Simulation summary

Crystal	Symmetry	Case	expt.	Theory	Result
orthorhombic Ir$_3$P$_2$Pt$_2$	Pmmm, No. 47	-	-	r2SCAN+rVV10	ΔE$_f$ -0.40 eV/atom
GeS2	P-42c	start: r²SCAN	GeS2 (phase not stated): band gap 3.4 eV	GW (G₀W₀@r2SCAN)	calculated bandgap 5.05 eV